Task: estimate the HSE06 result for Mg2ZrTaN4 (space group Imma) (Imma-type order, 46% pairs of dissimilar atoms) (remark: doubtful: it includes the strain energy of another functional's geometry).
Answer: energy relative to the P2/m ordering -6.997 meV/atom

Task: estimate the r2SCAN+SOC result for Au4SnGeSb2 (space group Imma) (Imma-type order, 46% pairs of dissimilar atoms) (remark: doubtful: it includes the strain energy of another functional's geometry).
Answer: energy relative to the P2/m ordering 0.126 meV/atom